compound  space group  case  theory  remark  result
Co1 Ni7  P6̄m2, #187  -  AM05  -  density of states N(E) averaged over approximately EF ± 0.4 eV 1.525 states/eV per atom; spin polarization around the Fermi energy -70.32 %; largest local magnetic moment (spin contribution) 1.730 Bohr magnetons
Ge1 Hg1 Te1  P3m1, #156  -  PBEsol  -  density of states N(E) averaged over approximately EF ± 0.4 eV 0.275 states/eV per atom
Cd1 O3 Zn2  Cc, #9  neutral H at an interstitial site, 36-atom cell, chemical potentials of the pure elements  r2SCAN  -  defect formation enthalpy ΔHf 0.46 eV
PdZn3  I4/mmm  -  PBEsol  -  E_f -0.37 eV per atom
Cl3 K1  P1̄, #2  (001) surface plane, 22.8 Å thick film  LDA  -  ionization potential (IP) 7.23 eV
Mo5Ir4Ni  P4/mmm  -  HSE06  doubtful: it includes the strain energy of another functional's geometry  E_f -0.22 eV per atom
Ca3FeN3  Cmcm  (001) surface, 12.4 Å film  HISS  -  largest local magnetic moment (spin contribution) 2.464 Bohr magnetons
AuGa2  I4/mmm  Sn substituting for Ga, under -1% of biaxial strain in the (001) plane, 1 in 16  SCAN+rVV10  doubtful: it includes the strain energy of another functional's geometry  energy of substitution 0.34 eV
Hf2TiSe4Te2  -  neutral Se vacancy (site 2 of 4) in a sheet, 27-atom cell, from the pure elements  PET-MAD-S 1.6 (machine-learned potential)  -  defect formation enthalpy ΔHf 2.62 eV
Ge2 Mg3 O12 Si2 Zn1  P1, #1  -  revTPSS  -  average electron effective mass 0.38 m0
N3 O1 Ti8  C2/m, #12  Se-for-N substitution (site 1 of 2), 1 in every 9 substituted  PBEsol  -  density of states N(E) averaged over approximately EF ± 0.4 eV 0.711 states/eV per atom
Mo1 Si1 Zr1  Pnma, #62  (001) surface plane, 8.2 Å thick film  HSE06  -  density of states N(E) averaged over approximately EF ± 0.2 eV 0.514 states/eV per atom
La2 Ni4 Pd1 Sb3  P4̄m2, #115  neutral Sb vacancy defect (5-fold site), 30-atom cell, chemical potentials of the pure elements  SevenNet-0 (machine-learned potential)  -  defect formation enthalpy ΔHf 2.44 eV
Ag1 Co2 Cu1  R3m, #160  (112̄0) surface plane, 5.2 Å thick film  PBEsol  -  γ_surf 1.82 J/m2
Ag1 Au5 Zn4  P4/mmm, #123  -  PET-MAD-S 1.6 (machine-learned potential)  without LO-TO splitting  ω_max(Γ) 164 cm-1
Cd3Hg2Te5  Imm2  (100) surface, 4.6 Å film  r2SCAN  -  γ_surf 0.19 J/m2
Hf1 Mg1 N2  R3̄m, #166  -  r2SCAN  -  atomic volume 11.1 Å³/atom
Rh5 Sr2 Zn5  Pmmm, #47  neutral Ar at an interstitial site, 24-atom host supercell  r2SCAN  -  density of states N(E) averaged over approximately EF ± 0.4 eV 0.551 states/eV per atom
Mg5 Sb1  Cmmm, #65  -  AM05  -  density of states N(E) averaged over approximately EF ± 0.4 eV 0.402 states/eV per atom
PdV2Te6  C2/m  -  PBEsol+DMFT  -  calculated Eg 0.00 eV
Cd3 Pb1 S4  Pm, #6  Br-for-S substitution (next to 3 Cd), 1 in every 16 substituted  PBEsol  -  calculated max. energy gap near EF 0.967 eV; calculated energy gap between occupied and unoccupied states 0.000 eV
Cu2 Hf1  P6/mmm, #191  (101̄1) surface plane, 20.1 Å thick film  HSEsol  -  calculated Eg 0.00 eV
Ba5SrS6  C2/m  -  HSE06  -  density ρ 4.181 g/cm^3; average nearest-neighbor distance ⟨dNN⟩ 3.132 Å; lattice parameter a 7.778 Å; cell length b 13.47 Å; lattice parameter c 7.774 Å; β angle of the conventional unit cell 109.5 °
full-Heusler MgPd₂Sb  -  Bi-for-Sb substitution, 1 in every 8 substituted  HLE17  -  density of states N(E) averaged over approximately EF ± 0.4 eV 0.293 states/eV per atom